Crystal, Symmetry, Theory, Remark, "E_mix (ref. CuGaS2 and CuAlS2, both I-42d) [meV atom⁻¹]"
Cu2AlGaS4, I-4, PBE+D3, doubtful: it includes the strain energy of another functional's geometry, -8.939